First-principles data

Calculations on B on Si's site near the interface of Si3N4 on Si(001) (0.7 Å into the Si from interface 1) with DFT-r2SCAN (remark: one site in one model; shallow levels aren't counted; includes a wider rearrangement of the stack) yield a preferred charge state for a Fermi level at the Si valence-band edge of 1 e and an equilibrium charge state at EF = EC in Si of -1 e.

With DFT-r2SCAN, we obtain for a V_O–N complex near the interface of SiO2 with Si(001), model 3 (0.4 Å into the a-SiO2 from interface 1) (remark: one site in one model; shallow levels aren't counted; the defect moves or rebonds away from this site; its rebonding leaves an atom further out short of a bond) a preferred charge state for a Fermi level at the Si valence-band edge of 1 e and an equilibrium charge state at EF = EC in Si of 0.00 e.

With TASK, we obtain for an O vacancy with added H near the interface of HfO2 on Si(001) (1.1 Å into the amorphous HfO2 from interface 1, the upper (001) face of Si against HfO2) (remark: one site in one model; shallow levels aren't counted; includes a wider rearrangement of the stack; its depth differs with its charge) a preferred charge state for a Fermi level at the Si valence-band edge of 1 e and an equilibrium charge state at EF = EC in Si of -1 e.

Calculations on a Si vacancy near the interface of Si2N2O on Si(001) (9.0 Å into the Si from interface 2, at a site bonded to 4 Si) with HISS (remark: one site in one model; shallow levels aren't counted; a nearby site is lower; a lower state of another sort isn't counted; the defect moves or rebonds away from this site; a broken-symmetry spin state) yield a preferred charge state for a Fermi level at the Si valence-band edge of 2 e and an equilibrium charge state at EF = EC in Si of -2 e.